Relaxed structures from a DFT study of these cases:
- a Ga vacancy with added H near the interface of Al2O3 on GaN(0001)
- a Ga vacancy near the interface of Al2O3 on GaN(0001)

They can include metastable forms and reference structures, such as a clean host or a free molecule. Learned potentials proposed many of the starting structures, and made any amorphous part.

A periodic cell (Al52Ga74H5N75O79, charge +1, net moment 1 μB), relaxed in r2SCAN:
285
Lattice="11.4785 0 0 -0.4415 11.47 0 -0.3313 -0.3754 23.6772" pbc="T T T"
N 7.856 5.498 0.038
N 0.792 10.088 0.031
N 8.739 2.457 0.107
N 2.524 4.012 0.078
N 10.949 4.788 0.124
N 6.958 8.554 0.147
N 6.536 0.176 0.222
N 0.334 1.69 0.183
N 4.741 6.267 0.159
N 3.899 9.366 0.185
N 1.679 7.066 0.251
N 10.039 7.834 0.301
N 9.15 10.886 0.291
Ga 5.157 1.486 0.668
Ga 2.155 2.199 0.694
Ga 7.354 3.738 0.672
Ga 4.309 4.474 0.75
Ga 2.541 10.631 0.739
Ga 8.295 0.735 0.846
Ga 10.472 3.01 0.765
Ga 1.22 5.248 0.798
Ga 9.571 6.004 0.804
Ga 6.548 6.752 0.767
Ga 3.477 7.575 0.815
Ga 0.339 8.361 0.833
Ga 5.665 9.833 0.816
Ga 10.965 11.341 0.79
Ga 8.677 9.083 0.888
N 5.184 1.455 2.656
N 2.11 2.216 2.663
N 10.5 2.983 2.715
N 7.393 3.739 2.67
N 4.305 4.502 2.71
N 1.226 5.276 2.74
N 6.526 6.797 2.726
N 2.539 10.635 2.703
N 10.954 11.387 2.733
N 8.284 0.705 2.771
N 9.609 6.024 2.753
N 3.435 7.572 2.752
N 0.353 8.342 2.768
N 8.719 9.099 2.808
N 5.647 9.867 2.752
Ga 3.43 0.953 3.329
Ga 0.353 1.713 3.347
Ga 5.637 3.228 3.326
Ga 6.505 0.197 3.358
Ga 8.726 2.497 3.362
Ga 2.547 3.989 3.353
Ga 10.941 4.759 3.378
Ga 7.836 5.51 3.352
Ga 4.76 6.284 3.355
Ga 1.672 7.055 3.389
Ga 10.056 7.813 3.383
Ga 6.95 8.579 3.396
Ga 3.869 9.368 3.357
Ga 0.794 10.125 3.392
Ga 9.176 10.898 3.381
N 6.516 0.199 5.309
N 3.423 0.963 5.289
N 0.349 1.719 5.307
N 8.741 2.488 5.321
N 5.64 3.244 5.289
N 2.538 4.004 5.314
N 10.945 4.765 5.332
N 7.846 5.533 5.304
N 4.758 6.306 5.311
N 1.664 7.06 5.342
N 10.062 7.823 5.338
N 6.962 8.603 5.339
N 3.87 9.372 5.309
N 0.784 10.125 5.342
N 9.181 10.901 5.328
Ga 8.286 0.7 5.947
Ga 5.186 1.467 5.935
Ga 7.404 3.755 5.938
Ga 4.31 4.517 5.923
Ga 9.61 6.032 5.947
Ga 6.531 6.811 5.941
Ga 3.434 7.587 5.942
Ga 8.741 9.114 5.947
Ga 5.634 9.888 5.947
Ga 2.556 10.654 5.941
Ga 11.383 -0.055 5.96
Ga 2.105 2.225 5.967
Ga 10.508 2.984 5.971
Ga 1.224 5.276 5.981
Ga 0.344 8.339 5.966
N -0.085 -0.054 7.914
N 8.294 0.691 7.905
N 5.178 1.475 7.884
N 2.098 2.236 7.935
N 10.519 2.984 7.938
N 7.411 3.761 7.887
N 4.304 4.536 7.873
N 9.611 6.031 7.899
N 6.546 6.836 7.89
N 3.426 7.602 7.899
N 0.348 8.341 7.948
N 8.763 9.122 7.899
N 5.634 9.904 7.899
N 2.555 10.664 7.887
N 1.215 5.289 7.958
Ga 6.512 0.228 8.538
Ga 8.735 2.478 8.52
Ga 5.633 3.259 8.486
Ga 7.846 5.543 8.541
Ga 4.772 6.324 8.477
Ga 10.055 7.81 8.52
Ga 6.982 8.641 8.497
Ga 3.866 9.393 8.526
Ga 0.8 10.135 8.511
Ga 3.426 0.967 8.566
Ga 0.35 1.703 8.612
Ga 2.562 4.015 8.562
Ga 10.913 4.776 8.586
Ga 1.681 7.076 8.553
Ga 9.196 10.904 8.555
N 5.628 3.282 10.41
N 4.788 6.35 10.402
N 9.817 7.692 10.445
N 6.992 8.695 10.434
N 0.891 10.351 10.429
N 6.492 0.276 10.491
N 3.408 0.987 10.527
N 8.733 2.479 10.458
N 2.582 4.038 10.539
N 7.811 5.54 10.507
N 1.743 7.037 10.549
N 3.864 9.414 10.478
N 9.227 10.913 10.516
N 0.349 1.685 10.614
N 10.889 4.768 10.575
H 1.054 7.711 10.888
Ga 7.38 3.729 11.046
Ga 5.65 9.952 11.047
Ga 10.461 2.948 11.129
Ga 4.383 4.584 11.058
Ga 1.207 5.259 11.127
Ga 6.525 6.89 11.05
Ga 3.53 7.63 11.095
Ga 8.76 9.166 11.115
Ga 8.28 0.705 11.154
Ga 5.162 1.556 11.159
Ga 2.123 2.262 11.214
Ga 2.606 10.679 11.224
Ga -0.083 -0.135 11.285
Ga 9.529 5.971 11.309
H 8.344 0.644 12.688
O 6.646 7.405 12.811
O 4.805 1.937 12.928
O 7.3 3.352 12.868
O 4.811 4.775 12.893
O 3.947 7.524 12.878
O 9.146 8.98 12.931
O 5.4 9.992 12.872
O 1.033 5.099 12.951
O -0.165 10.744 13.049
O 1.807 2.486 13.061
O 10.345 2.958 13.055
O 9.008 6.085 13.137
O 2.609 10.885 13.102
Al 8.202 7.673 13.645
Al 5.593 3.3 13.741
Al 0.429 3.579 13.803
Al 5.361 8.37 13.801
Al 8.691 2.835 13.862
Al 4.096 6.066 13.888
O -0.019 7.748 13.854
Al 4.22 10.847 13.917
Al 10.632 9.368 14.053
Al 1.621 -0.181 14.31
Al 0.81 6.261 14.344
Al 2.797 2.493 14.562
O 8.598 1.276 14.747
O 11.034 5 14.824
O 2.561 6.147 14.752
Al 9.252 5.611 14.908
O 7.019 8.602 14.851
O 5.47 0.456 15.024
O 4.106 3.635 14.998
O 5.154 6.85 15.031
O 4.289 9.388 14.964
O 0.34 0.896 15.081
O 9.552 7.492 15.136
O 6.578 2.935 15.241
O 8.878 3.912 15.203
O 9.476 10.239 15.237
O 2.961 0.847 15.256
O 0.775 9.844 15.284
Al 10.107 0.52 15.375
O 1.326 3.208 15.399
Al 6.971 1.143 15.597
O 7.527 5.876 15.724
Al 7.983 9.625 15.955
Al 6.528 7.293 16.127
Al 7.409 4.146 16.331
O 0.762 6.395 16.443
Al 4.444 0.847 16.508
Al 2.49 6.486 16.48
Al 0.609 1.958 16.636
Al -0.178 4.939 16.6
O 7.233 11.059 16.557
Al 4.331 3.96 16.736
Al 4.075 9.146 16.656
O 2.564 8.211 16.84
O 10.308 1.403 16.866
Al 1.014 9.206 16.883
O 9.773 5.757 17.023
Al 9.65 7.534 17.082
O 8.015 8.237 17.071
O 6.12 1.408 17.218
O 3.799 2.378 17.307
O 5.335 8.034 17.339
O 5.9 4.498 17.401
O 3.213 5.209 17.436
O 10.831 8.82 17.422
O 3.94 10.741 17.445
O -0.033 3.504 17.561
O 8.483 3.77 17.802
Al 7.127 0.339 18.082
O 1.48 1.348 18.088
Al 9.546 2.417 18.058
O 1.564 9.867 18.494
Al 9.053 5.297 18.721
O 8.475 1.147 18.773
Al 3.334 2.331 19.013
O 9.699 7.212 19.009
Al 5.068 7.665 19.063
Al 10.273 9.277 19.105
Al 1.517 -0.018 19.217
Al 5.88 4.635 19.231
O 5.883 10.76 19.243
O 8.672 10.083 19.326
O -0.642 10.991 19.301
Al 0.295 3.434 19.425
O 2.123 3.657 19.36
Al 2.903 5.314 19.369
O 4.628 6.005 19.428
O 1.618 6.629 19.353
O 3.732 8.79 19.401
Al 4.064 10.637 19.354
O 10.547 2.159 19.534
O 10.693 4.934 19.498
O 3.386 0.606 19.601
Al 1.927 8.435 19.637
Al 9.847 0.46 19.689
O 4.811 3.262 19.694
O 7.528 5.199 19.716
Al -0.22 6.654 19.849
O 6.498 8.074 19.93
Al 7.105 9.67 19.865
O 0.107 8.49 20.085
O 1.569 -0.286 21.137
O 6.726 2.075 21.348
O 0.526 3.602 21.328
O 3.01 5.156 21.291
O 3.956 10.608 21.312
O 9.307 0.605 21.416
O 3.394 2.286 21.547
O 5.793 4.772 21.527
O 2.033 8.623 21.458
Al 5.239 2.932 21.577
O 8.953 3.849 21.584
O 10.781 6.318 21.579
O 7.234 9.748 21.631
Al 3.155 0.453 21.677
Al 7.595 5.126 21.665
O 8.018 6.915 21.728
O 4.822 7.642 21.735
O 10.016 9.255 21.742
Al 0.468 9.582 21.763
Al 8.343 2.121 21.897
Al 2.227 3.645 21.871
Al 10.597 4.511 21.921
Al 6.625 8.06 21.889
Al 4.46 5.898 21.974
Al 3.652 8.995 22.01
Al 9.619 7.524 22.157
Al 8.753 10.463 22.155
H -0.019 1.296 22.839
H 6.242 -0.224 22.878
H 1.345 6.719 22.908
N 3.089 0.514 23.646
N 5.256 2.869 23.647

A periodic cell (Al52Ga74H5N75O79, charge +1, net moment 1 μB), relaxed in r2SCAN:
285
Lattice="11.4785 0 0 -0.4415 11.47 0 -0.3313 -0.3754 23.6772" pbc="T T T"
N 7.851 5.496 0.043
N 0.783 10.089 0.036
N 8.729 2.458 0.105
N 2.515 4.004 0.085
N 10.942 4.789 0.112
N 6.954 8.553 0.15
N 6.529 0.175 0.225
N 0.326 1.689 0.183
N 4.74 6.263 0.159
N 1.675 7.064 0.246
N 3.896 9.366 0.184
N 10.035 7.833 0.292
N 9.141 10.888 0.282
Ga 5.146 1.484 0.664
Ga 2.148 2.193 0.692
Ga 10.464 3.013 0.75
Ga 7.343 3.737 0.662
Ga 4.301 4.471 0.742
Ga 2.533 10.627 0.732
Ga 8.289 0.736 0.837
Ga 1.211 5.245 0.786
Ga 9.567 6.005 0.79
Ga 6.543 6.751 0.76
Ga 3.474 7.574 0.802
Ga 0.332 8.36 0.821
Ga 5.66 9.831 0.811
Ga 10.954 11.339 0.782
Ga 8.674 9.084 0.876
N 5.178 1.449 2.661
N 2.104 2.208 2.667
N 10.495 2.978 2.709
N 7.388 3.734 2.67
N 4.3 4.496 2.709
N 1.221 5.27 2.734
N 9.606 6.021 2.747
N 6.522 6.794 2.724
N 3.431 7.568 2.746
N 2.533 10.629 2.704
N 10.947 11.383 2.732
N 8.279 0.701 2.769
N 0.348 8.337 2.763
N 8.716 9.098 2.803
N 5.643 9.864 2.753
Ga 3.426 0.943 3.333
Ga 0.347 1.706 3.348
Ga 5.635 3.221 3.325
Ga 2.543 3.981 3.348
Ga 7.834 5.503 3.348
Ga 4.758 6.277 3.348
Ga 6.502 0.192 3.36
Ga 8.723 2.491 3.36
Ga 10.937 4.753 3.371
Ga 1.668 7.049 3.381
Ga 10.053 7.808 3.377
Ga 6.949 8.574 3.393
Ga 3.865 9.364 3.355
Ga 0.789 10.119 3.391
Ga 9.173 10.893 3.383
N 6.512 0.196 5.311
N 3.418 0.953 5.293
N 0.342 1.709 5.308
N 8.735 2.483 5.319
N 5.636 3.238 5.289
N 2.535 3.994 5.309
N 10.937 4.757 5.325
N 7.84 5.528 5.3
N 4.756 6.301 5.302
N 1.66 7.053 5.334
N 10.055 7.819 5.332
N 6.957 8.6 5.336
N 3.863 9.371 5.307
N 0.778 10.12 5.34
N 9.177 10.898 5.331
Ga 5.178 1.464 5.944
Ga 7.399 3.752 5.947
Ga 4.305 4.515 5.925
Ga 9.602 6.03 5.947
Ga 6.524 6.808 5.946
Ga 3.432 7.583 5.935
Ga 11.38 -0.062 5.979
Ga 8.281 0.698 5.957
Ga 2.096 2.217 5.972
Ga 10.502 2.977 5.977
Ga 1.216 5.267 5.973
Ga 0.338 8.334 5.968
Ga 8.733 9.111 5.954
Ga 5.626 9.885 5.954
Ga 2.544 10.647 5.959
N -0.082 -0.067 7.93
N 8.29 0.686 7.909
N 5.171 1.472 7.888
N 2.092 2.222 7.931
N 10.515 2.971 7.938
N 7.411 3.757 7.893
N 4.304 4.533 7.868
N 1.208 5.269 7.938
N 9.604 6.027 7.891
N 6.542 6.831 7.889
N 3.433 7.597 7.878
N 0.344 8.332 7.938
N 8.756 9.117 7.898
N 5.626 9.899 7.899
N 2.54 10.654 7.904
Ga 8.734 2.469 8.542
Ga 5.633 3.256 8.503
Ga 4.769 6.321 8.491
Ga 1.682 7.066 8.525
Ga 10.055 7.803 8.526
Ga 6.977 8.634 8.513
Ga 3.86 9.382 8.54
Ga 6.508 0.22 8.553
Ga 3.421 0.957 8.585
Ga 0.347 1.692 8.636
Ga 2.564 3.999 8.555
Ga 10.901 4.766 8.584
Ga 7.844 5.542 8.56
Ga 0.793 10.119 8.562
Ga 9.194 10.896 8.575
N 5.63 3.286 10.42
N 4.789 6.348 10.411
N 9.805 7.693 10.437
N 6.974 8.693 10.44
N 6.483 0.274 10.495
N 3.4 0.97 10.535
N 8.736 2.472 10.475
N 2.592 4.006 10.516
N 7.814 5.546 10.516
N 1.865 6.913 10.46
N 3.849 9.41 10.481
N 0.837 10.157 10.501
N 9.222 10.909 10.52
N 0.347 1.667 10.628
N 10.868 4.761 10.558
H 0.63 9.231 10.886
Ga 7.386 3.735 11.062
Ga 4.374 4.584 11.084
Ga 1.191 5.226 11.063
Ga 6.526 6.89 11.088
Ga 3.524 7.638 11.132
Ga 8.743 9.161 11.13
Ga 5.632 9.95 11.066
Ga 8.274 0.695 11.176
Ga 5.15 1.556 11.171
Ga 2.121 2.245 11.241
Ga 10.467 2.943 11.159
Ga 2.566 10.668 11.227
Ga -0.079 -0.153 11.313
Ga 9.536 5.992 11.342
H 8.309 0.612 12.706
O 6.632 7.399 12.84
O 4.808 1.971 12.928
O 7.315 3.385 12.878
O 4.773 4.795 12.913
O 1.076 5.053 12.872
O 3.903 7.502 12.909
O 9.106 8.97 12.921
O 5.36 9.977 12.877
O 1.822 2.493 13.076
O 10.37 3.018 13.079
O -0.203 10.763 13.072
O 2.588 10.886 13.094
O 9.023 6.096 13.151
O 0.191 7.855 13.467
Al 8.193 7.681 13.704
Al 5.6 3.328 13.754
Al 0.465 3.622 13.836
Al 5.332 8.358 13.83
Al 8.709 2.896 13.9
Al 4.19 10.851 13.933
Al 4.017 6.056 13.951
Al 0.817 6.386 14.023
Al 10.661 9.232 14.013
Al 1.151 11.239 14.321
Al 2.807 2.468 14.578
O 8.635 1.312 14.74
O 2.436 6.16 14.803
O -0.326 5.18 14.852
O 6.965 8.615 14.873
O 5.5 0.464 15.001
O 4.112 3.643 15.004
Al 9.298 5.704 14.954
O 4.255 9.396 14.972
O 0.368 0.877 15.118
O 5.101 6.851 15.06
O 9.5 7.558 15.148
O 2.995 0.811 15.244
O 6.631 2.958 15.23
O 8.955 3.981 15.22
O 9.471 10.221 15.204
O 0.761 9.791 15.295
Al 10.125 0.486 15.367
O 1.336 3.195 15.412
Al 7.003 1.15 15.583
O 7.49 5.892 15.713
Al 7.985 9.62 15.949
Al 6.502 7.308 16.15
Al 7.437 4.182 16.329
Al 4.471 0.838 16.495
Al 2.395 6.47 16.544
O 7.259 11.082 16.543
Al 0.593 1.96 16.643
Al -0.186 5.004 16.644
Al 4.336 3.97 16.744
Al 4.042 9.137 16.66
O 10.308 1.368 16.876
O 2.545 8.206 16.857
Al 0.979 9.169 16.9
O 9.715 5.788 16.998
O 0.737 6.402 16.951
Al 9.589 7.577 17.035
O 7.947 8.278 17.129
O 6.127 1.412 17.199
O 3.802 2.372 17.279
O 5.907 4.494 17.403
O 5.296 8.033 17.357
O 10.774 8.86 17.425
O 3.942 10.742 17.448
O -0.09 3.5 17.541
O 3.236 5.214 17.454
O 8.482 3.782 17.807
Al 9.561 2.433 18.04
Al 7.138 0.349 18.068
O 1.498 1.388 18.12
O 1.554 9.865 18.501
Al 9.045 5.33 18.712
O 8.471 1.169 18.775
Al 3.269 2.313 18.958
O 9.687 7.21 19.02
Al 5.052 7.666 19.072
Al 10.258 9.281 19.103
Al 1.51 -0.02 19.221
Al 5.873 4.626 19.219
O 5.887 10.772 19.234
Al 4.07 10.647 19.347
O -0.645 11 19.306
Al 0.284 3.439 19.412
O 2.105 3.666 19.359
Al 2.909 5.31 19.384
O 3.731 8.804 19.44
O 8.672 10.103 19.367
O 10.545 2.164 19.536
O 10.683 4.932 19.503
O 4.633 6.004 19.466
O 1.662 6.636 19.481
O 3.38 0.605 19.609
Al 9.841 0.473 19.682
O 4.779 3.262 19.683
O 7.517 5.2 19.719
Al 1.927 8.439 19.656
Al -0.204 6.655 19.818
O 6.483 8.076 19.943
Al 7.096 9.67 19.854
O 0.099 8.499 20.085
O 1.559 -0.274 21.148
O 0.521 3.593 21.333
O 3.022 5.125 21.314
O 3.967 10.623 21.327
O 9.303 0.616 21.42
O 6.708 2.068 21.356
Al 5.217 2.928 21.545
O 5.793 4.756 21.541
O 2.022 8.652 21.48
O 3.391 2.279 21.573
O 8.942 3.849 21.586
Al 7.588 5.125 21.642
O 10.784 6.321 21.57
O 7.219 9.751 21.632
Al 3.154 0.454 21.666
O 8.01 6.913 21.735
O 4.817 7.64 21.755
O 10.013 9.258 21.753
Al 0.456 9.589 21.754
Al 8.332 2.122 21.883
Al 2.22 3.631 21.868
Al 10.592 4.518 21.889
Al 6.618 8.062 21.879
Al 4.465 5.891 21.96
Al 3.652 9.003 21.998
Al 9.619 7.522 22.136
Al 8.743 10.466 22.135
H -0.023 1.294 22.838
H 6.23 -0.225 22.88
H 1.338 6.717 22.903
N 3.082 0.509 23.654
N 5.249 2.864 23.656

A periodic cell (Al52Ga74H5N75O79, charge +4), relaxed in r2SCAN:
285
Lattice="11.4785 0 0 -0.4415 11.47 0 -0.3313 -0.3754 23.6772" pbc="T T T"
N 7.874 5.5 0.046
N 0.812 10.093 0.05
N 8.757 2.459 0.102
N 2.535 4.016 0.094
N 6.552 0.181 0.243
N 0.349 1.702 0.199
N 10.964 4.795 0.165
N 4.759 6.269 0.177
N 6.978 8.559 0.166
N 3.921 9.368 0.223
N 1.694 7.074 0.275
N 10.058 7.842 0.299
N 9.174 10.905 0.273
Ga 5.175 1.491 0.688
Ga 2.168 2.206 0.717
Ga 7.37 3.742 0.676
Ga 10.483 3.013 0.787
Ga 4.323 4.478 0.763
Ga 1.239 5.26 0.824
Ga 9.582 6.021 0.824
Ga 6.565 6.758 0.782
Ga 3.493 7.578 0.841
Ga 5.686 9.84 0.844
Ga 2.559 10.637 0.761
Ga 10.982 11.352 0.798
Ga 8.313 0.74 0.851
Ga 0.351 8.37 0.853
Ga 8.701 9.1 0.89
N 5.19 1.475 2.677
N 2.116 2.235 2.687
N 10.502 3.002 2.738
N 7.398 3.758 2.68
N 4.312 4.521 2.725
N 6.532 6.817 2.744
N 2.547 10.656 2.725
N 10.959 11.411 2.747
N 8.291 0.725 2.783
N 1.234 5.297 2.762
N 9.613 6.052 2.78
N 3.444 7.593 2.778
N 0.357 8.365 2.795
N 8.73 9.124 2.825
N 5.654 9.887 2.781
Ga 3.436 0.972 3.348
Ga 5.642 3.249 3.338
Ga 6.513 0.219 3.371
Ga 0.357 1.734 3.364
Ga 8.726 2.517 3.373
Ga 2.554 4.011 3.367
Ga 10.948 4.78 3.383
Ga 7.836 5.529 3.36
Ga 4.767 6.304 3.369
Ga 1.681 7.076 3.4
Ga 10.064 7.841 3.403
Ga 6.956 8.599 3.404
Ga 3.873 9.391 3.38
Ga 0.801 10.156 3.401
Ga 9.184 10.927 3.388
N 6.513 0.23 5.335
N 3.417 0.992 5.319
N 0.342 1.749 5.337
N 8.73 2.523 5.345
N 5.633 3.278 5.308
N 2.533 4.041 5.332
N 10.942 4.797 5.346
N 7.836 5.566 5.326
N 4.759 6.343 5.334
N 3.857 9.411 5.345
N 1.667 7.093 5.358
N 10.065 7.866 5.399
N 6.954 8.637 5.363
N 0.784 10.176 5.361
N 9.18 10.945 5.352
Ga 5.179 1.502 5.939
Ga 7.391 3.788 5.947
Ga 4.303 4.555 5.93
Ga 9.6 6.048 5.925
Ga 8.716 9.172 5.928
Ga 11.381 -0.021 5.982
Ga 8.278 0.737 5.959
Ga 2.102 2.265 5.971
Ga 10.5 3.02 5.972
Ga 1.219 5.315 5.99
Ga 6.523 6.846 5.96
Ga 3.433 7.62 5.961
Ga 0.385 8.393 5.957
Ga 5.621 9.922 5.961
Ga 2.546 10.692 5.976
N 8.28 0.729 7.939
N 5.159 1.516 7.898
N 2.084 2.288 7.949
N 7.392 3.814 7.916
N 4.288 4.588 7.886
N 9.596 6.084 7.929
N 6.539 6.886 7.932
N 3.413 7.646 7.919
N 8.74 9.186 7.935
N 5.616 9.94 7.934
N -0.102 -0.008 7.972
N 10.493 3.042 7.956
N 1.187 5.343 7.97
N 0.373 8.426 7.971
N 2.519 10.707 7.959
Ga 10.066 7.881 8.218
Ga 6.485 0.269 8.538
Ga 8.712 2.526 8.513
Ga 5.602 3.304 8.481
Ga 4.748 6.372 8.495
Ga 6.963 8.687 8.517
Ga 3.842 9.425 8.543
Ga 3.408 1.022 8.572
Ga 0.335 1.771 8.593
Ga 2.541 4.076 8.557
Ga 10.906 4.828 8.588
Ga 7.831 5.592 8.552
Ga 1.678 7.118 8.631
Ga 0.775 10.216 8.595
Ga 9.182 10.962 8.584
N 5.573 3.317 10.417
N 4.776 6.405 10.428
N 6.45 0.315 10.5
N 3.37 1.034 10.546
N 8.696 2.535 10.467
N 2.557 4.085 10.533
N 7.802 5.595 10.548
N 10.378 7.962 10.461
N 6.988 8.756 10.487
N 3.799 9.46 10.517
N 0.321 1.783 10.597
N 10.856 4.83 10.613
N 1.713 7.079 10.559
O 0.791 10.441 10.609
N 9.232 10.98 10.592
Ga 7.301 3.747 11.032
Ga 10.431 2.983 11.121
Ga 4.341 4.638 11.054
Ga 1.218 5.356 11.123
Ga 6.488 6.934 11.066
Ga 3.435 7.652 11.112
Ga 5.569 10.007 11.067
Ga 8.206 0.795 11.154
Ga 5.112 1.593 11.156
Ga 2.099 2.337 11.179
N -0.229 8.13 11.15
Ga 2.56 10.749 11.201
Ga 8.546 9.411 11.329
Ga -0.125 0.079 11.355
Ga 9.412 5.65 11.511
H 8.267 0.611 12.681
O 6.634 7.418 12.822
O 7.247 3.369 12.854
O 4.763 4.746 12.913
O 1.005 5.12 12.946
O 3.945 7.567 12.898
H 0.742 8.02 12.934
O 5.412 10.046 12.92
O 4.77 1.87 12.962
O 1.746 2.524 13.012
O 9.211 8.859 12.954
O 10.282 2.97 13.061
O 8.993 6.056 13.245
O 2.543 10.867 13.17
O -0.038 0.022 13.451
Al 8.147 7.619 13.711
O 0.288 7.765 13.748
Al 5.543 3.272 13.753
Al 0.375 3.628 13.767
Al 5.355 8.382 13.842
Al 8.603 2.851 13.89
Al 4.121 6.09 13.87
Al 4.216 10.858 13.959
Al 1.147 11.178 14.265
Al 0.887 6.191 14.394
Al 2.743 2.503 14.48
Al 10.494 8.951 14.47
O 8.557 1.227 14.699
O 11.02 5.023 14.834
O 2.622 6.078 14.767
Al 10.147 0.408 14.875
O 7.016 8.55 14.871
O 4.106 3.51 15.031
O 5.165 6.845 15.037
O 4.313 9.422 15.012
Al 9.263 5.619 15.057
O 5.193 0.573 15.155
O 6.614 2.88 15.197
O 8.885 3.897 15.221
O 9.583 7.534 15.202
O 9.389 10.188 15.245
O 1.312 3.275 15.326
O 0.581 9.829 15.287
O 2.224 0.966 15.356
Al 6.907 1.099 15.563
O 7.529 5.841 15.789
Al 7.918 9.582 16.003
O 10.824 1.337 16.234
Al 6.511 7.251 16.183
Al 7.426 4.065 16.365
O 0.808 6.377 16.394
O 6.982 10.957 16.412
Al 2.548 6.487 16.485
Al 1.014 1.976 16.622
Al -0.135 4.922 16.609
Al 4.091 9.152 16.712
Al 4.633 0.87 16.829
Al 4.331 3.923 16.759
O 2.554 8.237 16.77
Al 0.997 9.186 16.924
O 9.787 5.734 17.031
O 7.946 8.229 17.143
Al 9.578 7.518 17.2
O 6.261 1.449 17.287
O 3.79 2.336 17.368
O 5.922 4.409 17.41
O 3.233 5.185 17.427
O 5.301 7.987 17.36
O 10.817 8.799 17.411
O 0.013 3.414 17.482
O 4.011 10.731 17.54
Al 9.881 2.293 17.683
O 8.619 3.584 17.726
Al 7.27 0.264 18.017
O 8.841 0.92 18.239
O 1.57 1.375 18.215
O 1.595 9.847 18.482
Al 9.089 5.063 18.701
O 9.746 7.262 19.04
Al 3.32 2.313 19.131
Al 5.086 7.644 19.101
Al 10.306 9.236 19.149
Al 1.575 -0.06 19.269
O 2.123 3.68 19.35
Al 5.895 4.605 19.258
O 1.66 6.635 19.33
O 8.712 10.063 19.328
O 5.998 10.797 19.257
O -0.582 10.952 19.285
O 10.595 2.111 19.371
Al 0.317 3.402 19.44
O 10.77 4.924 19.394
Al 2.924 5.311 19.391
O 4.65 5.979 19.416
O 3.769 8.796 19.415
Al 4.173 10.625 19.464
Al 9.91 0.443 19.599
O 3.468 0.563 19.637
O 4.816 3.247 19.712
O 7.577 5.111 19.668
Al 1.969 8.429 19.671
Al -0.193 6.641 19.841
O 6.522 8.058 19.94
Al 7.161 9.636 19.883
O 0.167 8.477 20.108
O 1.617 -0.312 21.15
O 9.296 0.616 21.311
O 6.76 2.094 21.313
O 0.519 3.576 21.328
O 3.029 5.146 21.302
O 4.025 10.592 21.367
O 3.371 2.279 21.508
O 5.824 4.779 21.504
O 2.079 8.614 21.486
Al 5.267 2.932 21.588
O 8.996 3.847 21.574
O 10.789 6.282 21.558
O 7.273 9.73 21.641
Al 3.189 0.438 21.714
Al 7.628 5.116 21.675
O 8.038 6.898 21.72
O 4.848 7.629 21.742
O 10.048 9.252 21.728
Al 0.502 9.563 21.791
Al 8.368 2.123 21.894
Al 2.227 3.645 21.895
Al 6.651 8.051 21.914
Al 10.621 4.501 21.982
Al 4.481 5.889 21.997
Al 9.641 7.514 22.149
Al 3.689 8.979 22.061
Al 8.787 10.481 22.129
H 6.251 -0.229 22.899
H 0.003 1.316 22.854
H 1.366 6.73 22.932
N 5.268 2.871 23.638
N 3.108 0.522 23.665
